First-principles data

When the intermediate in the aqueous cleavage of the In-As bond of In(OH)2(H2O)-AsH2 (a cluster model of InAs) by acid hydrolysis with H3O⁺ (3 further explicit waters, etchant at 1 mol/L, hydrolysis; at this point: with the bond whole and no new group other than water on the metal) is calculated with ωB97M-V/SMD//B3LYP-D4, the bond order (Wiberg) of the In–As linkage to the departing fragment is 0.62, the IAO partial charge of the central In is 1.48 e and the IAO charge on the leaving As is 0.34 e.
We ran ωB97M-V/SMD//B3LYP-D4 on the first intermediate in the aqueous cleavage of the In-As bond of In(OH)2(H2O)-AsH2 (a cluster model of InAs) by H2SO4 (3 further explicit waters, etchant at 1 mol/L, its parts already together, a path on which the metal first binds the new group; at this point: with the bond whole and a new group other than water on the metal) and found that its bond order (Wiberg) of the In–As linkage to the departing fragment is 1.01, its IAO partial charge of the central In is 1.28 e and its IAO charge on the leaving As is -0.10 e.
When the TS1 structure on the aqueous-phase pathway for In–As scission of InCl$_2$(H$_2$O)-AsH$_2$ (a molecular model of InAs) by the OH⁻ anion (3 further explicit waters, etchant at 1 mol/L, hydrolysis; at this point: 3 H transfers) is calculated with ωB97M-V/SMD//B3LYP-D4, the bond order (Wiberg) of the In–As linkage to the departing fragment is 0.70, the IAO partial charge of the central In is 1.17 e and the IAO charge on the leaving As is 0.04 e.